First-principles data

MnCo3 in P4/mmm was studied in DFT-PBEsol, where its volume equals 10.9 Å³ per atom. Cd3Be2Se4Te in R3m (+3% uniaxial strain along [0001], other dimensions held) was studied in DFT-r2SCAN, where its energy relative to the unstrained cell equals 8.261 meV/atom and its uniaxial stress, positive in tension equals 3.423 GPa. ZrCrNi4Te6 in Pm was studied in DFT-HSE06 (remark: doubtful), where its net magnetic moment equals 0.03 μB per atom. Within DFT-r2SCAN, Ni3Cu in Pmmn (remark: doubtful: it includes the strain energy of another functional's geometry) is found to have a formation energy of 0.06 eV per atom. Within DFT-r2SCAN, Ba3CaLa2N4 in Pm (at 6 GPa) is found to have a lattice constant a of 6.385 Å, a lattice constant b of 3.677 Å, a lattice constant c of 9.832 Å, a density of 5.784 g/cm³, a mean distance to the nearest neighbour of 2.540 Å and a shortest distance from La to its first shell of neighbours of 2.578 Å. Within DD-PBE0, C16H8N2 in P-1 (at 3 GPa) is found to have a calculated smallest direct gap of 2.657 eV. Experimentally, unstrained NbTe2 (C2/m) has a density of 7.6 g/cm³. Within r2SCAN+D3(BJ), NbTe2 in P-6m2 (-2% uniaxial strain along [1-100]) is found to have a lattice constant a of 3.638 Å, a lattice constant c of 27.27 Å, a density of 7.307 g/cm³, a mean distance to the nearest neighbour of 2.779 Å, a shortest distance from Te to its first shell of neighbours of 2.773 Å and a longest distance from Te to its first shell of neighbours of 2.803 Å. ordered CoSi0.5Ge0.5 in P21 (on the lattice of Ru2SiGe) was studied in DFT-r2SCAN, where its mean distance to the nearest neighbour equals 2.311 Å and its mean distance from the Co site to its 13 nearest neighbours equals 2.748 Å.